Calculated properties

DFT (LDA) predicts that a neutral vacancy on the K sublattice in C15 Bi2K (simulation box of 24 atoms) (remark: doubtful: the k-mesh, or the interpolation on it, may be too coarse) has a near-Fermi-level density of states (DOS, window half-width ≈ 0.4 eV) of 0.289 states/eV per atom.
DFT-PBE gives a neutral Ba vacancy (site 1 of 3) in Ba5SrO6 (C2/m) (24-atom cell) a calculated largest eigenvalue gap in the neighborhood of the Fermi level of 2.802 eV and a calculated energy gap between occupied and unoccupied states of 0.000 eV.
r2SCAN+D3(BJ) predicts that monoclinic AlGaN4ScY (Pm, monoclinic) has an ε∞ (isotropic average) of 5.757 and a static refractive index n(0) averaged over directions of 2.399.
rev-vdW-DF2 gives cubic ordered Zr0.75Ti0.25C (Pm-3m, cubic) a near-Fermi-level density of states (DOS, window half-width ≈ 0.4 eV) of 0.166 states/eV per atom.
DFT-PBEsol gives a neutral vacancy on the O sublattice (6-fold site) in tetragonal strontium titanium trioxide (simulation box of 40 atoms) a mean radial shift ⟨Δr⟩ of the defect's first neighbours (negative if inward) of 0.141 Å and a max. displacement of host atoms of 0.170 Å.
PBE+D3(BJ) predicts that Hf2ZrS4Se2 (C2/m) (remark: doubtful) has an average electron effective mass of 0.52 m0.
DFT-PBE gives rhombohedral ordered ZnSe0.4Te0.6 (R3m, rhombohedral) an elastic tensor component C13 of 27.22 GPa, an elastic tensor component C33 of 91.28 GPa and an elastic tensor component C44 of 20.75 GPa.
SCAN gives rhombohedral Al4C5Zr2 (R-3m, rhombohedral) a near-Fermi-level density of states (DOS, window half-width ≈ 0.4 eV) of 0.154 states/eV per atom.
DFT-PBE predicts that rhombohedral CuZn (R-3m, rhombohedral) has a near-Fermi-level density of states (DOS, window half-width ≈ 0.4 eV) of 0.269 states/eV per atom.
PET-OMat-S (machine-learned potential) predicts that monoclinic Cs5KSe4Zn (Cc, monoclinic) has a volume per atom of 41.0 A^3/atom.
PW91 gives a neutral Pt-on-Ga antisite (4-fold site) in PtZnGa2Al2 (R3m) (24-atom cell) a near-Fermi-level density of states (DOS, window half-width ≈ 0.4 eV) of 0.357 states/eV per atom.
SevenNet-0 (machine-learned potential) predicts that rhombohedral CHf2O (R-3m, rhombohedral) has an elastic tensor component C44 of 75.25 GPa.
DFT-PBEsol predicts that trigonal AsCaO6Sb (P312, trigonal) has a volume per atom of 12.5 A^3/atom.
DFT-PBEsol gives a (100) slab of tin antimonide (SnSb) (approximately 15 Å thick, with Pb on the outermost Sn sites) an electron work function of 4.09 eV.
PET-MAD-S 1.6 (machine-learned potential) predicts that tetragonal Al3Li (I4/mmm, tetragonal) has a volume per atom of 16.0 A^3/atom.
PET-OMAD-S (machine-learned potential) predicts that tetragonal HfNbO4 (I-4m2, tetragonal) has a volume per atom of 13.4 A^3/atom.
Stillinger-Weber (force field) predicts that monoclinic ordered Cd0.8Hg0.2Te0.2Se0.8 (Cm, monoclinic) has a bulk modulus K of 50 GPa.
DFT-PBE gives a (100) slab of tetragonal lanthanum silver oxysulfide (LaAgOS) (P4/nmm, tetragonal) (16.4 Å slab) an E_vac − E_VBM of 4.01 eV.
r2SCAN+D4 predicts that monoclinic ordered Bi2S1.5Te1.5 (C2/m, monoclinic) (remark: doubtful: it includes the strain energy of another functional's geometry) has a formation energy of -0.34 eV atom⁻¹.
revPBE+D3(BJ) predicts that rhombohedral AlGaS3 (R-3, rhombohedral) has a calculated electronic band gap of 1.80 eV.
DFT-PBEsol predicts that a Br dopant on an I site in a sheet of zinc(II) iodide (ZnI2) (1 in every 24 substituted) has a CBM depth below vacuum of 3.20 eV.
DFT (LDA) gives a neutral vacancy on the Br sublattice in orthorhombic hafnium nitride bromide (HfNBr) (Pmmn, orthorhombic) (simulation box of 24 atoms) a total spin moment per cell of 0.996 μB and a largest single-site spin moment (m_max) of 0.055 μB.
DFT-PBEsol predicts that monoclinic AlAsGaInP2 (Cm, monoclinic) has a directional harmonic mean hole mass ⟨1/mh*⟩⁻¹ of 0.191 m0, a Voigt–Reuss–Hill shear modulus of 39.41 GPa, a polycrystalline Young's modulus (Hill) of 100.3 GPa, a highest Gamma-point phonon wavenumber of the calculated cell of 424.0 cm^-1, a ΔE_mix vs. Cm GaAl2P2As and Cm GaIn2P2As of 9.496 meV/atom and a ν_VRH of 0.273.
DFT (r2SCAN) predicts that a (010) slab of beta-NNbO (10.0 Å slab) has a CBM depth below vacuum of 2.03 eV.